DFT results

At the DFT (r2SCAN) level, Pt2GaSn (P21/m) shows an ε″ (interband, 3 eV) of 11 and an ε″ (interband, 5 eV) of 9.7. At the r²SCAN+rVV10 level, Sr₂ZnSbAs (P2₁/m) shows a mh* along b of 0.095 m_0, a mh at 5° to the (001) plane normal of 0.64 m_0 and a hole effective mass at 5° from the a axis of 0.91 m_0. At the DFT (r2SCAN) level, La₂Cu₂AsO₂Te (P4mm) shows a formation energy of -2.01 eV per atom. At the DFT (r2SCAN) level, Ti₅Rh₆Au (Immm) shows a shortest Ti–Rh bond length of 2.57 Å and a shortest Ti–Au bond length of 2.80 Å. According to DFT (r2SCAN), Zr₆AuC₄ (Cmcm) has a lightness in the CIE L*a*b* color space of 71, a CIELAB a* of 1, a CIE 1976 b* coordinate of 1 and a chroma C* of 2. According to DFT (r2SCAN), Li₂CdSb (Fm3̄m) has a N_4d(EF) of Cd in states/(eV·Cd atom) of 0.004, a N_5s(EF) of Sb in states/(eV·Sb atom) of 0.032 and a N_5p(EF) of Sb in states/(eV·Sb atom) of 0.33. At the DFT (r2SCAN) level, CaReN₃ (C2/c) shows an EFG Vzz (Re) of 13.9 ×10²¹ V/m², an EFG asymmetry parameter η at the Re site of 0.48, a magnitude of the Re quadrupole coupling constant of 650 MHz and a highest ν_NQR(Re) of 187 MHz. At the DFT (r2SCAN) level, La₂PtSi (Amm2) shows an optical reflectivity R at 450 nm of 43 %, an optical reflectivity R at 550 nm of 50 %, an optical reflectivity R at 633 nm of 53 % and an optical reflectivity R at 650 nm of 53 %.